Calculated properties

Within PET-OMAD-S (machine-learned potential), ordered BiSb₀.₇₅As₀.₂₅ [R3m] is found to have a volume of 31 Å³ per atom.
ordered InSb₀.₅P₀.₅ [P-4m2] was studied in PBE, where its volume equals 31 Å³ per atom.
Within LDA, ordered In₀.₅Al₀.₅P₀.₅As₀.₅ [P3m1] is found to have a volume of 24 Å³ per atom.
Within PBEsol, copper nickel oxide (CuNi₅O₈) [F-43m] is found to have a volume of 9 Å³ per atom.
ordered Ge₀.₅Sn₂.₅N₄ [Pm] was studied in PET-OMat-S (machine-learned potential), where its volume equals 16 Å³ per atom.
RuGe [Pm-3m] was studied in PBEsol, where its volume equals 13 Å³ per atom.
ruthenium cobalt zinc germanide (RuCoZnGe) [F-43m] was studied in MACE-MPA-0 (machine-learned potential), where its volume equals 13 Å³ per atom.
Within r2SCAN, La5YTa2O14 [C2/m] is found to have a volume of 15 Å³ per atom.
InAlBi2 [R-3m] was studied in PBE, where its volume equals 29 Å³ per atom.
Within PBEsol, BaAlSiH [P3m1] is found to have a volume of 20 Å³ per atom.
rubidium bismuth fluoride (RbBiF₄) [R-3m] was studied in r2SCAN, where its volume equals 18 Å³ per atom.
Within PBE, ordered Na₀.₅Li₀.₅Ta₀.₅Nb₀.₅O₃ [R3] is found to have a volume of 12 Å³ per atom.
ordered Cs₀.₂₅K₀.₅Na₀.₂₅ [P4/mmm] was studied in PBEsol, where its volume equals 69 Å³ per atom.
Within PBEsol, zirconium chromium nitride (ZrCrN₂) [P-6m2] is found to have a volume of 10 Å³ per atom.
Within PET-MAD-S 1.6+D3(BJ) (machine-learned potential), ordered Hf₀.₅Zr₀.₅Se₂ [P2₁/m] is found to have a volume of 23 Å³ per atom.
Within EAM (force field), intermetallic W₆Mo [C2/m] is found to have a volume of 16 Å³ per atom.